Simulation summary

Within r²SCAN on HSE06 geometries, interstitial Os in diamond cubic Si (space group Fd-3m) (charge 0, spin 1, about Td symmetry, nucleus: Si with 4 Si at 2.35 to 2.36 Å, 4.51 Å from the atom with the most spin, mean of 12 alike) is found to have a spin-up minus spin-down electron count in the atom's Voronoi cell of 0.016 electrons.